Computed values

r²SCAN+rVV10 gives RhRu₂Ti₃SiP₂ [Amm2] a shear modulus of 110 GPa and a Young's modulus of 285 GPa.
r²SCAN+D4 gives BF₁₅C₂Se [P1] a shear modulus of 3 GPa and a Young's modulus of 8 GPa.
r²SCAN+rVV10 predicts that LuCuZn2Te3Se [R3m] has a shear modulus of 26 GPa and a Young's modulus of 69 GPa.
r²SCAN gives BaGeSi [P2₁/m] a shear modulus of 20 GPa and a Young's modulus of 50 GPa.
r²SCAN gives In3AsSe [R3m] a shear modulus of 24 GPa and a Young's modulus of 61 GPa.
r²SCAN predicts that Ru₄Ag₃Te₈SeCl [Pmn2₁] has a shear modulus of 38 GPa and a Young's modulus of 100 GPa.
r²SCAN+rVV10 gives Ga3Mo4Se10S [P3] a shear modulus of 19 GPa and a Young's modulus of 49 GPa.
r²SCAN+rVV10 predicts that LiLuZn2Te4 [R3m] has a shear modulus of 16 GPa and a Young's modulus of 43 GPa.